DFT results

* clean α-Al2O3(0001), surface O atom (bonded to 3 Al, and to Si of the adsorbate; level with the adsorbate-free surface's top heavy atom; one of 3 alike) beside reacted SiCl2 (split into Si (on O) and 2 × Cl (on Al)), coverage 0.73 × 10¹⁴ cm⁻²: HSE06 ΔSCF on r2SCAN+rVV10 geometries (remark: its lab check passed, but had no case like this; other products may be lower) binding energy E_b of the oxygen 1s level with respect to the vacuum level of the surface without adsorbates (calibrated to one measured line) 536.22 eV, binding energy offset of the oxygen 1s photoemission peak from the substrate's own peak 0.99 eV
* SiO2(101) (α-cristobalite, single SiOH: 4.9 nm⁻²), O atom (in C3H9O5Si; bonded to O and C) of the adsorbed product of the step O-SiMe(OMe)2* + O3 → O-Si(OMe)2(OOOMe)* (earlier: SiMe(OMe)3 binds at O-H and loses OMe as MeOH), coverage 0.61 × 10¹⁴ cm⁻²: HSE06 ΔSCF on r2SCAN+rVV10 geometries (remark: its lab check passed, but had no case like this; the product may have lower forms; less sure, as electrons probably drifted into a level that the hole pulls down) binding energy E_b of the oxygen 1s level with respect to the vacuum level of the surface without adsorbates (calibrated to one measured line) 540.08 eV, binding energy offset of the oxygen 1s photoemission peak from the substrate's own peak 2.13 eV
* OH-terminated m-HfO2(-111) (terminal OH: 2.3 nm⁻², bridging OH: 2.3 nm⁻²), O atom (in H2O2Zr; bonded to H and Zr, and to Hf of the surface) of the adsorbed product of the step O-H* + O-Zr(OH)3* → (O)2Zr(OH)2* + H2O (earlier: ZrCl4 binds at O-H and loses Cl as HCl, then H2O replaces the grafted group's Cl with OH, releasing HCl (three times)), coverage 0.76 × 10¹⁴ cm⁻²: PBEsol ΔSCF on r2SCAN+rVV10 geometries (remark: its lab check passed, but had no case like this; the product may have lower forms) binding energy E_b of the oxygen 1s level with respect to the vacuum level of the surface without adsorbates (calibrated to one measured line) 537.18 eV, binding energy offset of the oxygen 1s photoemission peak from the substrate's own peak 1.83 eV
* hydroxylated wurtzite ZnO(0001), with 5.6 bridging OH per nm², surface O atom (bonded to H and Zn, and to Sn of the adsorbate; 0.7 Å above the adsorbate-free surface's top heavy atom) beside the adsorbed product of the step O-H* + SnI4 → O-SnI3* + HI, coverage 0.92 per nm²: PBEsol ΔSCF on r2SCAN+rVV10 geometries (remark: its lab check passed, but had no case like this; the slab has an unscreened polarization field; the slab's own field lowers the top's lines by roughly 0.2 eV against the substrate's; the product may have lower forms) binding energy E_b of the oxygen 1s level with respect to the vacuum level of the surface without adsorbates (calibrated to one measured line) 535.48 eV, binding energy offset of the oxygen 1s photoemission peak from the substrate's own peak 1.95 eV